First-principles data

According to r2SCAN+rVV10, the silicon interstitial in GaAlSb2 (space group P-4m2, No. 115) (alloy with an ordered atomic arrangement) has a r_min(Si–Ga), charge state q = 0 of 2.34 Å and a r_min(Si–Ga), charge state q = -1 of 2.36 Å.